DFT results

SevenNet-0 (machine-learned potential) predicts that Sr6SnPbO2 (Fm-3m) has a longitudinal speed of sound in a polycrystal of 3.670 km/s, a transverse speed of sound in a polycrystal of 1.968 km/s and an elastic Debye temperature of 215.1 K. PBE predicts that tetragonal VHfN$_2$ (No. 123) (remark: not the ground state) has a longitudinal speed of sound in a polycrystal of 6.628 km/s, a transverse speed of sound in a polycrystal of 3.870 km/s and an elastic Debye temperature of 582.4 K. bond-order (force field) predicts that zinc blende cadmium telluride (No. 216) has a longitudinal speed of sound in a polycrystal of 3.149 km/s, a transverse speed of sound in a polycrystal of 1.641 km/s and an elastic Debye temperature of 168.7 K. Measurements on it find a longitudinal speed of sound of 3.4 km/s (zincblende, 300 K), a transverse speed of sound of 1.7 km/s (zincblende, 300 K) and a Debye temperature of 160 K (zincblende, calorimetric, low-temperature limit). PBEsol gives cubic GaSb (gallium antimonide) (No. 216) (on the lattice of InSb) a longitudinal speed of sound in a polycrystal of 3.166 km/s, a transverse speed of sound in a polycrystal of 2.184 km/s and an elastic Debye temperature of 217.1 K. As measured, unstrained GaSb (zincblende, F-43m) has a Debye temperature of 266 K (300 K).